First-principles data

Crystal  Case  Theory  Remark  Energy change from the stoichiometric interface (relative to O2 at 0 K, uncorrected) [eV per O added]
a shorted capacitor of polar (Pca21) Hf0.5Zr0.5O2 (001) between Ta-ended TaN(111) electrodes  8 cation planes thick, ordered alloy, rock-salt TaN strained to fit the film, abrupt single-domain model, polarization counted from cubic fluorite, with 1 O added for each outermost cation at its top interface, polarized away from the top interface  RPBE on r2SCAN+rVV10 geometries  not checked against measurements; an electrode reconstructed in the reference capacitor; includes any change in the interface's reconstruction  -4.01
short-circuited Mo(110)/ZrO2(001)/Mo(110) capacitor with a polar Pca2_1 film  8 cation planes thick, bcc Mo strained to fit the film, abrupt single-domain model, polarization counted from cubic fluorite, with 1/2 O added for each outermost cation at its top interface, polarized toward the top interface  RPBE on r2SCAN+rVV10 geometries  not checked against measurements; includes any change in the interface's reconstruction  -3.69